Compound, Symmetry, Case, Method, E_vac − E_VBM [eV]
Bi₄GeTe₇(0001) surface, "P3̄m1, trigonal", "outermost layer Te, subsurface Bi, Te and Ge, from the bulk band edges", HSE06 hybrid DFT, 5.19
CuAu-type GaInP₂(112) surface, -, "outermost layer P, subsurface InGa, from the bulk band edges", r2SCAN meta-GGA, 5.35